compound & space group & case & method & result \\
\hline
RbAu2PSe4 & I222 & at 1.5 GPa & hybrid DFT (HSE06) & calculated smallest direct gap 1.787 eV \\
Ruddlesden-Popper Ba$_2$ZrO$_4$ & - & - & DD-RSH-CAM & calculated smallest direct gap 6.042 eV \\
scandium aluminum nitride ScAlN$_2$ & P$\bar{4}$m2 & - & TASK & calculated smallest direct gap 4.049 eV \\
Hf$_2$SnSSe$_5$ & P3m1 & +1.6% axial strain in the [11$\bar{2}$0] direction & HSE06+D3(BJ) & calculated smallest direct gap 1.686 eV; energy relative to the unstrained cell 2.255 meV/atom; uniaxial stress, positive in tension 1.887 GPa \\